Within DD-r2SCAN, a pair made of phosphorus substituting for nitrogen and beryllium substituting for gallium in wurtzite GaN (ground-state configuration in each charge state) (remark: not checked against measurements) is found to have a charge-state -1 relaxation volume, Fermi level pinned to the valence band edge of 7.1 Å³, a V_rel (q = -1, E_F = CBM) of 1.1 Å³, a sensitivity of the defect formation energy to biaxial tensile strain in the (001) plane, charge state -1, electron chemical potential at the VBM of -112 meV/%, a minimum ∂E_form/∂ε over orientations, uniaxial tension along [100] with lateral relaxation, charge state -1, Fermi level at E_v of -48 meV/% and a formation energy change per unit tensile strain under [100] uniaxial stress, highest value over orientations, q = -1, E_F at the valence band maximum of -17 meV/%.
Within binary-encounter-Bethe (BEB) theory on G0W0 levels//ωB97X-D3(BJ), gaseous Ga(O)Me (name: methyloxogallium) (remark: not checked against measurements) is found to have a total electron impact ionisation cross-section at 10 eV of 0.0515 Å², a total electron impact ionisation cross-section at 12 eV of 0.519 Å², a total electron impact ionisation cross-section at 15 eV of 1.35 Å², a total electron impact ionisation cross-section at 20 eV of 3.05 Å², a total electron impact ionisation cross-section at 30 eV of 5.40 Å² and a total electron impact ionisation cross-section at 50 eV of 7.50 Å².
Within r2SCAN, Li migration by the vacancy mechanism in Ni2Al3 in P-3m1 (on Al's site, paired with a vacancy of Al) (remark: not checked against measurements; the host rearranges differently round the pair and the lone vacancy; in the lowest pair an atom of Ni has filled the Al vacancy and left its own site empty) is found to have an impurity–vacancy binding energy (positive if attractive) of 0.15 eV.
Within r2SCAN, an O atom (bonded to 3 Ga; 2.86 Å from the defect) (the lower in shift of 2 such) at interstitial H (charge +1; as a hydroxyl; nearest metals Ga at 2.5 Å, Ga at 2.5 Å, Ga at 2.8 Å, Ga at 2.9 Å and Ga at 3.2 Å) in amorphous Ga2O3 (remark: not checked against measurements; a learned potential made the glass; includes a lasting rearrangement of the glass; without the cell's charged background, about 0.2 eV higher per unit of positive charge; with the core hole its sign may differ) is found to have an O 1s binding energy shift without final-state effects, relative to the O average in the defect-free film of 0.03 eV and an O 1s binding energy shift without final-state effects, relative to the same atom in the absence of the defect of 0.09 eV.
N on O's site next to Zn on Sn's site in rutile SnO2 in P42/mnm (charge +2, spin 1/2, about C1 symmetry, nucleus: Sn with 6 O at 2.03 to 2.21 Å, 3.06 Å from the atom with the most spin) was studied in r2SCAN on HSE06 geometries, where its net unpaired spin inside the atomic Voronoi polyhedron equals 0.010 electrons.
Cadmium diffusion via vacancies in TiC in Fm-3m, No. 225 (substituting for C, as a complex with a vacant C site) was studied in optB86b-vdW on r2SCAN geometries (remark: not checked against measurements), where its impurity–vacancy binding energy (positive if attractive) equals 0.13 eV.
Within r2SCAN+rVV10, the reaction O-H* + O-Al(OMe)2* → (O)2Al(OMe)* + MeOH (later ligand exchange; following O-H* + Al(OMe)3 → O-Al(OMe)2* + MeOH; the grafted Al is bonded to one O and two OH of the surface) on hydroxylated α-Al₂O₃(0001) surface with 15.3 nm⁻² of bridging OH (simulation cell of area 1.37 nm²) (remark: charges from the smooth valence density) is found to have a Bader charge on the reacting H atom in the transition state of 0.63 e and a Bader charge on the reacting Al atom in the transition state of 2.50 e.
Within r2SCAN+rVV10//rev-vdW-DF2, NH2 adsorbed on Rh(211) precovered with 1.7 acac per nm² (1.78 nm² cell, acac: acetylacetonate) (remark: the same calculation in rev-vdW-DF2 missed its lab check on clean surfaces; the slab's lower magnetic state isn't used; the clean surface's cell may differ in width) is found to have an adsorption energy penalty vs. the clean surface (positive = weaker binding) of 0.06 eV.
Within HSE06, an O vacancy near the interface of the (001) face of monoclinic ZrO₂ on amorphous SiO₂ (1.8 Å into the monoclinic ZrO₂ layer from interface 2, 3-fold coordinated by Zr) (remark: one site in one model; one charge is only metastable; this method missed its lab check) is found to have a trap energy E_T − E_V for the -1/-2 transition, with respect to the a-SiO₂ valence band of 5.94 eV and a thermodynamic transition level (-1/-2), energy below the conduction band minimum of amorphous SiO₂ of 1.54 eV.
Within rev-vdW-DF2, CHCHCCCHCHC on the (100) surface of iridium is found to have a minimum bond length from adsorbed-species carbon to surface iridium of 1.91 Å and a largest C-C bond length inside the adsorbate of 1.48 Å.
Within r2SCAN, potassium diffusion via vacancies in TaN in P-6m2, No. 187 (substituting for Ta, as a complex with a vacant Ta site) (remark: this method missed its lab check; a structure wasn't relaxed in its final electronic state) is found to have an activation energy for diffusion with a frozen-in vacancy concentration of 2.91 eV.
Within rev-vdW-DF2, Mo(PhMe)2 adsorbed on Mo(110) precovered with 9.1 O per nm² (A = 1.75 nm²) (remark: this method missed its lab check on clean surfaces; includes a transfer of charge that depends on the cell, and is probably overstated) is found to have an E_ads (negative if bound) of -1.63 eV.
a Ge dangling bond (backed by three Ge) near the interface of GeO2 on Ge(001) (0.9 Å into the Ge from interface 1, total charge 0, reaction: Ge-H + HCl → Ge-Cl + H2) was studied in r2SCAN+rVV10 (remark: one path at one site in one model; not checked against measurements), where its initial-state energy E_IS referenced to the isolated neutral passivated dangling bond and HCl(g) equals -0.11 eV, its energy of the activated complex (ref. charge-neutral passivated site alone and free HCl) equals 1.57 eV, its final-state energy minus the summed energies of the separate neutral passivated site and gas-phase HCl molecule equals 0.51 eV and its E(separated products) − E(separated reactants) equals -0.14 eV.
Within harmonic transition-state theory on r2SCAN+rVV10//rev-vdW-DF2, the reaction Ni(dmap)2* → Ni(dmap)* + dmap* on Al/Ni-terminated NiAl(110) precovered with 7.3 CH3 per nm² (1.64 nm² cell, dmap: 1-dimethylamino-2-propoxide) (remark: the same calculation in rev-vdW-DF2 missed its lab check on clean surfaces' barriers; only an estimate, as no saddle converged; may be too fast, as any rise to the separated fragments isn't counted; DFT didn't follow the whole path) is found to have a decadic logarithm of the forward rate coefficient in s⁻¹ at 200 °C of -5.6, a decadic logarithm of the forward rate coefficient in s⁻¹ at 300 °C of -2.4, a decadic logarithm of the forward rate coefficient in s⁻¹ at 400 °C of -0.2 and a common logarithm of the reaction probability per surface collision from the gas phase at 300 °C, layer blocking not included of -13.6.
Within a mean-field microkinetic model on optB88-vdW//rev-vdW-DF2 (worse than guessing on published processes), thermal ALD of CuAl on Al/Cu-terminated η2-CuAl(001) (axes b < c < a) from [CuI]3, then Al(CH3)2Cl, then H2 (doses: 10 Pa for 2 s then 100 Pa for 10 s then 100 Pa for 10 s, with 5 s purges) (remark: this model missed its lab check; growth may be false or begin too cold, as the functionals may put it too far downhill; growth from the precursor alone may be false; saturation is unsure, as dense layers rebuild the surface; unlimited, CVD-like growth from an endless supply of gas, off the film's composition, with solid C favoured) is found to have a net Al GPC at 100 °C of 0.00 atoms/nm², a net Cu GPC at 100 °C of 0.23 atoms/nm², a net Al GPC at 300 °C of 0.90 atoms/nm², a net Cu GPC at 300 °C of 760 atoms/nm², a net Al GPC at 400 °C of 130 atoms/nm² and a net Cu GPC at 400 °C of 22000 atoms/nm².
Within r2SCAN+rVV10, polar orthorhombic (Pca21) HfO2 with Ba on 3.12% of the cation sites and Mo on 3.12% of the cation sites (stress-free, one quasi-random Hf30BaMoO64 cell, single domain, axis 1 the long one and 3 along the polarization as counted from fluorite) (remark: functionals disagree widely) is found to have an e33 (clamped-ion) of 0.62 C/m² and an internal-strain contribution to the piezoelectric constant e33 of -2.32 C/m².